AlN (P63mc), slip by 1/3[-12-10] on the (10-10) plane, n-type with n = 10×10²⁰ /cm³, glide between planes spaced 1.79 Å
functional: PBEsol on r²SCAN geometries
remark: not checked against measurements
unstable stacking fault energy γ_usf with relaxation only normal to the slip plane: 2373 mJ/m²

CdSe (P63mc), slip by 1/3[-1-123] on (11-22), between atomic planes 1.39 Å apart
functional: LDA on r²SCAN geometries
remark: not checked against measurements
unstable stacking fault energy γ_usf with relaxation only normal to the slip plane: 964 mJ/m²

NbAs (I41md), [010](001) slip, interlayer distance across the slip plane: 1.97 Å
functional: PBEsol on r²SCAN geometries
remark: not checked against measurements
unstable stacking fault energy γ_usf with relaxation only normal to the slip plane: 1831 mJ/m²

NiGa (Pm-3m), [001](100) slip
functional: LDA on r²SCAN geometries
remark: not checked against measurements
unstable stacking fault energy γ_usf with relaxation only normal to the slip plane: 820 mJ/m²

ZnO (P63mc), slip by 1/3[1-100] on the (0001) plane, glide-type plane, not shuffle
functional: r2SCAN
remark: not checked against measurements
unstable stacking fault energy γ_usf with relaxation only normal to the slip plane: 1014 mJ/m²
fractional slip displacement at the energy maximum, relaxed only along the plane normal: 0.5
ideal shear strength (atoms relaxed only normal to the slip plane): 17.72 GPa
generalized stacking fault energy (GSFE) at the end of the slip path, relaxed only normal to the fault plane: 68.9 mJ/m²

TiSi2 (Cmcm), [100](010) slip, interplanar spacing 1.58 Å at the slip plane, lattice parameters a < c < b
functional: PBEsol on r²SCAN geometries
remark: not checked against measurements; the true top may lie between two points
unstable stacking fault energy γ_usf with relaxation only normal to the slip plane: 2264 mJ/m²

ZnSe (F-43m), slip by 1/2[1-10] on the (111) plane, on the shuffle plane, hole density nh = 2×10²⁰ /cm³ (free carriers)
functional: r2SCAN
remark: not checked against measurements
γus (normal and lateral relaxation): 753 mJ/m²
normalized displacement at the GSFE curve maximum, with sideways relaxation also allowed: 0.5

Ga2O3 (C2/m), [010](100) slip, slip between neighbouring atomic layers 1.82 Å apart, cell setting with b < c < a
functional: LDA on r²SCAN geometries
remark: not checked against measurements
unstable stacking fault energy γ_usf with relaxation only normal to the slip plane: 1545 mJ/m²

Ge (Fd-3m), slip by 1/2[1-10] on the (111) plane, shuffle-set slip, in-plane biaxial strain of +2% (positive = tensile)
functional: LDA on r²SCAN geometries
remark: not checked against measurements
γus (normal and lateral relaxation): 1216 mJ/m²

InP (P63mc), slip by 1/3[-12-10] on the (10-10) plane, slip plane in the smaller of the interplanar spacings, 1.20 Å
functional: LDA on r²SCAN geometries
remark: not checked against measurements
γus (normal and lateral relaxation): 1588 mJ/m²

GaN (P63mc), slip by 1/3[1-100] on the (0001) plane, glide set, electron-doped to 10×10²⁰ e⁻/cm³
functional: LDA on r²SCAN geometries
remark: not checked against measurements
unstable stacking fault energy γ_usf with relaxation only normal to the slip plane: 1916 mJ/m²
generalized stacking fault energy (GSFE) at the end of the slip path, relaxed only normal to the fault plane: 23.7 mJ/m²

RuAl (Pm-3m), [001](110) slip
functional: RPBE on r²SCAN geometries
remark: not checked against measurements; the true top may lie between two points
γus (normal and lateral relaxation): 914 mJ/m²

ZnTe (F-43m), slip by 1/2[1-10] on the (111) plane, on the shuffle plane, hole density nh = 2×10²⁰ /cm³ (free carriers)
functional: HSE06 on r²SCAN geometries
remark: not checked against measurements
unstable stacking fault energy γ_usf with relaxation only normal to the slip plane: 736 mJ/m²

CoSi2 (Fm-3m), slip by [100] on (001), between atomic planes 1.30 Å apart, under 2% tensile biaxial strain in the plane
functional: r2SCAN
remark: not checked against measurements
γus (normal and lateral relaxation): 1879 mJ/m²
normalized displacement at the GSFE curve maximum, with sideways relaxation also allowed: 0.25

CdS (P63mc), slip by 1/3[-12-10] on the (10-10) plane, 2.35 Å between the planes across the cut, both in-plane directions elongated by 2%
functional: PBEsol on r²SCAN geometries
remark: not checked against measurements
unstable stacking fault energy γ_usf with relaxation only normal to the slip plane: 637 mJ/m²

AlAs (F-43m), slip by 1/6[11-2] on the (111) plane, glide set, 2% biaxial tensile strain in the slip plane
functional: LDA on r²SCAN geometries
remark: not checked against measurements
unstable stacking fault energy γ_usf with relaxation only normal to the slip plane: 1238 mJ/m²
generalized stacking fault energy (GSFE) at the end of the slip path, relaxed only normal to the fault plane: 29.5 mJ/m²

CoAl (Pm-3m), slip by [001] on (110), under 3% compressive strain along the plane's normal, counting the work against that constant stress
functional: RPBE on r²SCAN geometries
remark: not checked against measurements
unstable stacking fault energy γ_usf with relaxation only normal to the slip plane: 2199 mJ/m²

BeO (P63mc), slip by 1/3[-12-10] on the (10-10) plane, interlayer distance across the slip plane: 1.55 Å
functional: LDA on r²SCAN geometries
remark: not checked against measurements
unstable stacking fault energy γ_usf with relaxation only normal to the slip plane: 2733 mJ/m²

GaP (F-43m), slip by 1/2[1-10] on (111), in the shuffle set, under 2% tensile biaxial strain in the plane
functional: LDA on r²SCAN geometries
remark: not checked against measurements
γus (normal and lateral relaxation): 1355 mJ/m²

BAs (F-43m), slip by 1/6[11-2] on the (111) plane, twinning-type slip in the glide set, adjacent to an intrinsic stacking fault
functional: PBEsol on r²SCAN geometries
remark: not checked against measurements
unstable stacking energy measured from the perfect lattice, with relaxation only perpendicular to the slip plane: 2397 mJ/m²
GSFE at full slip relative to the perfect crystal, out-of-plane relaxation only: 5.9 mJ/m²

Mg (P63/mmc), slip by 1/3[-12-10] on (10-10)
functional: r2SCAN
remark: not checked against measurements
unstable stacking fault energy γ_usf with relaxation only normal to the slip plane: 238 mJ/m²
fractional slip displacement at the energy maximum, relaxed only along the plane normal: 0.5
ideal shear strength (atoms relaxed only normal to the slip plane): 2.51 GPa

ZnS (F-43m), slip by 1/6[11-2] on the (111) plane, twinning-type slip in the glide set, adjacent to an intrinsic stacking fault
functional: HSE06 on r²SCAN geometries
remark: not checked against measurements
unstable stacking energy measured from the perfect lattice, with relaxation only perpendicular to the slip plane: 772 mJ/m²
GSFE at full slip relative to the perfect crystal, out-of-plane relaxation only: 4.2 mJ/m²

TiAl (P4/mmm), slip by 1/2[1-10] on the (111) plane
functional: LDA on r²SCAN geometries
remark: not checked against measurements
γus (normal and lateral relaxation): 538 mJ/m²

InAs (F-43m), slip by 1/2[1-10] on (111), in the shuffle set, under 3% tensile strain along the plane's normal, counting the work against that constant stress
functional: HSE06 on r²SCAN geometries
remark: not checked against measurements; the cell has little or no gap
γus (normal and lateral relaxation): 859 mJ/m²

GeO2 (P42/mnm), slip by [001] on (110), between atomic planes 0.70 Å apart
functional: PBEsol on r²SCAN geometries
remark: not checked against measurements
unstable stacking fault energy γ_usf with relaxation only normal to the slip plane: 2003 mJ/m²

SiC (P63mc), slip by 1/3[2-1-10] on (0001), 4H polytype, in the shuffle set, under 2% compressive biaxial strain in the plane
functional: HSE06 on r²SCAN geometries
remark: not checked against measurements
unstable stacking fault energy γ_usf with relaxation only normal to the slip plane: 4279 mJ/m²

Si (Fd-3m), slip by 1/6[11-2] on (111), in the glide set, with 2×10²⁰ free electrons per cm³
functional: PBEsol on r²SCAN geometries
remark: not checked against measurements
unstable stacking fault energy γ_usf with relaxation only normal to the slip plane: 1767 mJ/m²
generalized stacking fault energy (GSFE) at the end of the slip path, relaxed only normal to the fault plane: 36.2 mJ/m²

Ru (P63/mmc), slip by 1/3[-12-10] on the (10-10) plane, ε⊥ = −3% (tension positive), energies as enthalpies at the resulting constant normal stress
functional: r2SCAN
remark: not checked against measurements
unstable stacking fault energy γ_usf with relaxation only normal to the slip plane: 1606 mJ/m²
fractional slip displacement at the energy maximum, relaxed only along the plane normal: 0.46
ideal shear strength (atoms relaxed only normal to the slip plane): 22.91 GPa

NiSi2 (Fm-3m), [100](001) slip, interlayer distance across the slip plane: 1.35 Å
functional: LDA on r²SCAN geometries
remark: not checked against measurements
γus (normal and lateral relaxation): 1487 mJ/m²

RuSi (Pm-3m), slip by 1/2[1-11] on the (110) plane
functional: LDA on r²SCAN geometries
remark: not checked against measurements; the energy rises all the way to the end
unstable stacking fault energy γ_usf with relaxation only normal to the slip plane: 1568 mJ/m²

GaSb (F-43m), slip by 1/2[1-10] on the (110) plane
functional: PBEsol on r²SCAN geometries
remark: not checked against measurements
γus (normal and lateral relaxation): 866 mJ/m²

TaAl3 (I4/mmm), [010](001) slip, interlayer distance across the slip plane: 2.13 Å
functional: r2SCAN
remark: not checked against measurements
unstable stacking fault energy γ_usf with relaxation only normal to the slip plane: 2654 mJ/m²
fractional slip displacement at the energy maximum, relaxed only along the plane normal: 0.5
ideal shear strength (atoms relaxed only normal to the slip plane): 21.90 GPa